{"compound": "Cu₂HgSiTe₃Se", "space_group": "Cm", "method": "DFT (r2SCAN)", "electron-phonon coupling λ with 0.1 holes per atom in r2SCAN": 0.36, "logarithmic mean energy of the phonons that couple with 0.1 holes per atom in r2SCAN [meV]": 8.9, "superconducting temperature by anisotropic theory with 0.1 holes per atom in r2SCAN [K]": 0.2, "superconducting temperature with 0.1 holes per atom in r2SCAN [K]": 0.2}
{"compound": "GST-124", "space_group": "R3m", "method": "DFT (r2SCAN)", "electron-phonon coupling λ with 0.1 holes per atom in r2SCAN": 0.44, "logarithmic mean energy of the phonons that couple with 0.1 holes per atom in r2SCAN [meV]": 7.5, "superconducting temperature by anisotropic theory with 0.1 holes per atom in r2SCAN [K]": 0.5, "superconducting temperature with 0.1 holes per atom in r2SCAN [K]": 0.5}
{"compound": "As₂Se₂S", "space_group": "C2/m", "method": "DFT (r2SCAN)", "electron-phonon coupling λ with 0.1 holes per atom in r2SCAN": 0.69, "logarithmic mean energy of the phonons that couple with 0.1 holes per atom in r2SCAN [meV]": 9.5, "superconducting temperature by anisotropic theory with 0.1 holes per atom in r2SCAN [K]": 3.8, "superconducting temperature with 0.1 holes per atom in r2SCAN [K]": 3.4}
{"compound": "stannite Cu2ZnGeSe4", "space_group": "I-42m", "method": "DFT (r2SCAN)", "electron-phonon coupling λ with 0.1 holes per atom in r2SCAN": 0.28, "logarithmic mean energy of the phonons that couple with 0.1 holes per atom in r2SCAN [meV]": 11.8, "superconducting temperature by anisotropic theory with 0.1 holes per atom in r2SCAN [K]": 0.0, "superconducting temperature with 0.1 holes per atom in r2SCAN [K]": 0.0}
{"compound": "MgGaSiAs₃", "space_group": "P222₁", "method": "DFT (r2SCAN)", "electron-phonon coupling λ with 0.1 holes per atom in r2SCAN": 0.67, "logarithmic mean energy of the phonons that couple with 0.1 holes per atom in r2SCAN [meV]": 13.1, "superconducting temperature by anisotropic theory with 0.1 holes per atom in r2SCAN [K]": 4.6, "superconducting temperature with 0.1 holes per atom in r2SCAN [K]": 4.2}
{"compound": "AgGaSi₂P₄", "space_group": "Pc", "method": "DFT (r2SCAN)", "electron-phonon coupling λ with 0.1 holes per atom in r2SCAN": 0.59, "logarithmic mean energy of the phonons that couple with 0.1 holes per atom in r2SCAN [meV]": 15.4, "superconducting temperature by anisotropic theory with 0.1 holes per atom in r2SCAN [K]": 3.3, "superconducting temperature with 0.1 holes per atom in r2SCAN [K]": 3.2}
{"compound": "Sm₃CuGeS₇", "space_group": "P6₃", "method": "DFT (r2SCAN)", "electron-phonon coupling λ with 0.1 holes per atom in r2SCAN": 0.34, "logarithmic mean energy of the phonons that couple with 0.1 holes per atom in r2SCAN [meV]": 14.2, "superconducting temperature by anisotropic theory with 0.1 holes per atom in r2SCAN [K]": 0.3, "superconducting temperature with 0.1 holes per atom in r2SCAN [K]": 0.2}
{"compound": "In₂GeSe", "space_group": "I4̄2d", "method": "DFT (r2SCAN)", "electron-phonon coupling λ with 0.1 holes per atom in r2SCAN": 0.88, "logarithmic mean energy of the phonons that couple with 0.1 holes per atom in r2SCAN [meV]": 7.9, "superconducting temperature by anisotropic theory with 0.1 holes per atom in r2SCAN [K]": 5.0, "superconducting temperature with 0.1 holes per atom in r2SCAN [K]": 4.8}
{"compound": "WSe2", "space_group": "P63/mmc", "method": "DFT (r2SCAN)", "electron-phonon coupling λ with 0.1 holes per atom in r2SCAN": 0.75, "logarithmic mean energy of the phonons that couple with 0.1 holes per atom in r2SCAN [meV]": 11.4, "superconducting temperature by anisotropic theory with 0.1 holes per atom in r2SCAN [K]": 6.8, "superconducting temperature with 0.1 holes per atom in r2SCAN [K]": 5.2}
{"compound": "3R-moly disulfide", "method": "DFT (r2SCAN)", "electron-phonon coupling λ with 0.1 holes per atom in r2SCAN": 0.42, "logarithmic mean energy of the phonons that couple with 0.1 holes per atom in r2SCAN [meV]": 24.4, "superconducting temperature by anisotropic theory with 0.1 holes per atom in r2SCAN [K]": 1.6, "superconducting temperature with 0.1 holes per atom in r2SCAN [K]": 1.4, "experimental value": "MoS2 (1T, P-3m1): superconducting temperature 4 K (magnetic and heat capacity)"}
{"compound": "CuGa₂AsS₂", "space_group": "I4̄m2", "method": "DFT (r2SCAN)", "electron-phonon coupling λ with 0.1 holes per atom in r2SCAN": 0.26, "logarithmic mean energy of the phonons that couple with 0.1 holes per atom in r2SCAN [meV]": 13.9, "superconducting temperature by anisotropic theory with 0.1 holes per atom in r2SCAN [K]": 0.0, "superconducting temperature with 0.1 holes per atom in r2SCAN [K]": 0.0}